## Ge, defect pair of a N substitutional and a Si substitutional, at the measured lattice, charge 0, spin 1/2, about Cs symmetry, nucleus: Ge with 4 Ge at 2.44 to 2.45 Å, 2.44 Å from the atom with the most spin
HSE06 results
remark: the isotropic part lacks core polarization
⁷³Ge Fermi contact hyperfine interaction: -3.73 MHz
⁷³Ge axial hyperfine parameter b (defined by A∥ = a + 2b): -1.79 MHz